First-principles data

monoclinic Ni-Rh-Pt compound NiRh2Pt6 in C2/m was studied in r2SCAN meta-GGA, where its mean Bader basin volume (Ni) equals 10.0 Å³, its mean Bader basin volume (Rh) equals 13.5 Å³ and its mean Bader basin volume (Pt) equals 15.7 Å³. hexagonal magnesium aluminum boride Mg4AlB10 in P6/mmm was studied in r2SCAN meta-GGA, where its mean Bader basin volume (Mg) equals 4.9 Å³, its mean Bader basin volume (Al) equals 4.1 Å³ and its mean Bader basin volume (B) equals 11.6 Å³.